Q: What does r2SCAN give for Mo on the Zr site (MoZr) in zirconium carbide ZrC [Fm-3m]?
A: The Bader charge of Mo is 1.57 e, the magnetic moment of Mo is 0 μB, the relaxation volume is -7.1 Å³ and the shortest Mo-C distance is 2.26 Å.